formula	space group	system	functional	remark	enthalpy of formation [eV per atom]	measured
Ba$_4$Mg$_3$Ag	P4/mmm	-	LDA	doubtful: it includes the strain energy of another functional's geometry	-0.09	-
Ta$_4$WCr	P4/mmm	-	SevenNet-l3i5 (machine-learned potential)	-	-0.04	-
CsRb$_3$Pt$_2$Bi$_4$	Amm2	-	HSE	-	-0.46	-
In$_3$Ga$_2$AlN$_3$As$_3$	Cm	-	GGA-PBEsol	-	-0.15	-
Ce$_2$Ni$_2$Al$_3$Si$_5$	Cm	-	OFR2	doubtful: it includes the strain energy of another functional's geometry	-0.50	-
K$_2$Pb$_2$Ge$_2$O$_7$	P$\bar{3}$	-	MS0	doubtful: it includes the strain energy of another functional's geometry	-1.73	-
C40 vanadium disilicide	-	-	rev-vdW-DF2	doubtful: it includes the strain energy of another functional's geometry	-0.46	formation enthalpy -125.52 kJ/mol (298 K)
AgCd$_2$AlSe$_4$	I$\bar{4}$2m	-	GGA-PBEsol	-	-0.57	-
NbNi3	P63/mmc	-	GGA-PBEsol	-	-0.31	NbNi3 (δ): formation enthalpy -130 kJ/mol
ZrSSe	Pnma	-	rev-vdW-DF2	doubtful: it includes the strain energy of another functional's geometry	-1.50	-
Mg3HfZr2N6	C2/m	-	r²SCAN	-	-1.69	-
Cu$_2$B$_2$S$_2$TeSe	C2	-	SOGGA	-	-0.15	-
TiMo2RuN4	P-3m1	-	PET-MAD-S 1.6 (machine-learned potential)	-	-0.61	-
IrCo$_3$Te$_8$	C2/m	two-dimensional (2D) nanosheet, 1 layer	GGA-PBEsol	doubtful: it includes the strain energy of another functional's geometry	0.00	-
Ta3Ir3RuAl	I4/mmm	-	PET-OMat-S (machine-learned potential)	-	-0.64	-
CoNi$_2$Si$_6$	C2/m	-	GGA-PBEsol	doubtful: it relaxed to a cell whose proportions differ from the given one's by over 8%	-0.53	-